Computed values

At the HSE06 ΔSCF on r²SCAN+rVV10 geometries level, a C atom (bonded to 2 H, O and C) of intact adsorbed BuOH on amorphous HfO2 with 6.7 OH per nm² (coverage 0.84 per nm²) (remark: not checked against measurements; one small patch, and a learned potential made the glass) shows a core-level C 1s binding-energy shift (relative to C bonded to 2 H, O and C in gaseous BuOH) of -0.70 eV.
According to HSE06-D3(BJ)//r²SCAN+rVV10 with a ωB97M-V cluster correction, the etch step (*Si)3SiCl + Cl2(g) → (*Si)2SiCl2 + *SiCl (Cl2 breaking the Si-Si back bond) on H-terminated Si(111) with one H per top-layer Si atom (in-plane supercell area: 1.15 nm2) (remark: not checked against measurements) has an energy of adsorption before the reaction step (negative if bound) of -0.24 eV.
At the r²SCAN on HSE06 geometries level, Al on Si's site in HfSiO4 [I41/amd] (charge 0, spin 1/2, about Cs symmetry, nucleus: Hf with 8 O at 2.05 to 2.29 Å, 2.2 Å from the atom with the most spin) (remark: a lower, rearranged state exists) shows a N↑ − N↓ in the atom's Voronoi cell of -0.010 electrons.
At the RPBE-D3//r²SCAN+rVV10 level, acetone adsorbed on hydroxylated anatase TiO2(001), with 4.7 terminal OH per nm² (not dissociated, surface concentration 0.78E14 cm-2) (remark: not checked against measurements; the real surface's reconstruction is left out; at best metastable, as a reacted form is lower in r2SCAN+rVV10) shows an Ead (negative values indicate attraction to the surface) of -0.68 eV.